Calculations on Mn at the Σ7 (321)[-111] symmetric tilt grain boundary in bcc Mo (substituting for Mo, 1.08 solute atoms per nm²) with PBEsol + Landauer transport (remark: the same calculation in r2SCAN missed its lab check on pure metals' clean boundaries; the functionals differ widely on the added resistance; what a magnetic solute adds depends strongly on the functional; the functionals differ on the solute's moment; may not be converged) yield a specific resistance of one spin channel alone (spin up) of 1.53 fΩ m² and a specific resistance of one spin channel alone (spin down) of 1.50 fΩ m².
With r2SCAN + Landauer transport, we obtain for the (33$\bar{6}$5) TB in TaN (WC structure) (remark: this method missed its lab check on pure metals' clean boundaries; a lower structure may exist; sensitive to the cell, as the crystal has few channels) a specific resistance of one spin channel alone (spin up) of 166 fΩ m² and a specific resistance of one spin channel alone (spin down) of 138 fΩ m².
Calculations on Co at the Σ3 (112) symmetric tilt boundary with a [1$\bar{1}$0] tilt axis in fcc rhodium (substituted for Rh, areal solute concentration 2.83 atoms/nm²) with r2SCAN + Landauer transport (remark: this method missed its lab check on pure metals' clean boundaries; the functionals differ widely on the added resistance; what a magnetic solute adds depends strongly on the functional; may not be converged) yield a specific resistance of one spin channel alone (spin up) of 0.842 fΩ m² and a specific resistance of one spin channel alone (spin down) of 0.883 fΩ m².
Calculations on Mn substituting for Al at the Σ9 (221)[1-10] symmetric tilt grain boundary in CsCl-type NiAl (1.35 solute atoms per nm²) with LDA + Landauer transport (remark: the same calculation in r2SCAN missed its lab check on pure metals' clean boundaries; a lower structure may exist; what a magnetic solute adds depends strongly on the functional; may not be converged) yield a specific resistance of one spin channel alone (spin up) of 2.13 fΩ m² and a specific resistance of one spin channel alone (spin down) of 2.17 fΩ m².
Calculations on Mn substituting for Ni at the (011) twin boundary in MnP-type NiSi (3.01 solute atoms per nm²) with PBEsol + Landauer transport (remark: the same calculation in r2SCAN missed its lab check on pure metals' clean boundaries; the functionals differ widely on the added resistance; what a magnetic solute adds depends strongly on the functional; the functionals differ on the solute's moment; may not be converged) yield a specific resistance of one spin channel alone (spin up) of 4.56 fΩ m² and a specific resistance of one spin channel alone (spin down) of 4.67 fΩ m².